Computed values

| formula | space group | system | method | elastic strain energy [meV per atom] | average in-plane normal stress (+ tensile, − compressive) [GPa] |
|---|---|---|---|---|---|
| tetragonal Ni2PCl | No. 115 | under biaxial strain of +3% in the (001) plane | PBE | 7.489 | 2.582 |